First-principles data

We ran r2SCAN+rVV10 on La4SbAs2 (space group No. 63) and found that its nearest-neighbour La–As distance is 2.95 Å and its nearest-neighbour La–Sb distance is 3.21 Å.
When Ba2N (space group No. 12) is calculated with r2SCAN+rVV10, the nearest-neighbour Ba–N distance is 2.70 Å.
We ran r2SCAN on ZnLa2Ge (space group No. 11) and found that its nearest-neighbour Zn–Ge distance is 2.62 Å and its nearest-neighbour La–Zn distance is 3.18 Å.
We ran r2SCAN on Ti2CrTl3S6 (space group No. 12) and found that its nearest-neighbour Cr–S distance is 2.42 Å, its nearest-neighbour Ti–S distance is 2.44 Å and its nearest-neighbour Tl–S distance is 3.34 Å.